Calculated properties

Crystal	Symmetry	Case	Method	Volume [Å^3/atom]
IrCu	P4/nmm	-	TM	12.8
Ir5Al4Ge	No. 123	uniaxial [110] strain of -1%	HISS	13.3